DFT results

crystal	symmetry	method	electron effective mass [m_e]
ordered SrTe2.5Se0.5	Cmm2	DFT (PBEsol)	0.19